formula; symmetry; system; method; remark; result
trigonal Pt2In3; P-3m1; Bi replacing In (Bi_In) (6-fold site), 1/18 substitution; HSE06; -; density of states within about 0.4 eV of the Fermi level 0.229 states/eV per atom
tetragonal MnCu3Al4; P4/mmm; (110) facet, 10.3-Å-thick slab; HISS; doubtful: it includes the strain energy of another functional's geometry; surface energy 0.97 J/m²